the (1 0 1) Pt2Na4O surface in I4/mmm was studied in DFT-r2SCAN, where its surface energy equals 0.53 J/m2.

In4Zn4Ag4La in I4/mcm was studied in DFT-r2SCAN, where its density equals 8.21 g/cc, its atomization energy per atom equals 2.56 eV/atom and its total DOS at the Fermi energy equals 0.26 per eV per atom.

Zr5YN4 in C2/m was studied in DFT-r2SCAN, where its cell volume per atom equals 15.1 A^3/atom.

RuOCl4 in I4 was studied in r²SCAN+rVV10, where its calculated VBM–CBM gap equals 1.09 eV.

Within r²SCAN+rVV10, LiVS2 in P63mc is found to have a density of 3.25 g/cc, an energy above the lowest-energy combination of other phases of 9 meV per atom and an atomization energy per atom of 4.55 eV/atom.

ordered W0.5Mo0.5O3 in P-1 was studied in r²SCAN+U, where its heat of formation equals -2.04 eV/atom.

La5Mo2O12 in C2 was studied in Boltzmann equation in r²SCAN+U, where its off-diagonal share of the phonon thermal conductivity at 300 K in an r2SCAN+U BTE calculation equals 10.53 % and its mean relative phonon linewidth at 300 K (BTE, r2SCAN+U) equals 2.82 %.

Within DFT (LDA), Ti4AlN5 in R-3m is found to have a compression modulus of 309 GPa.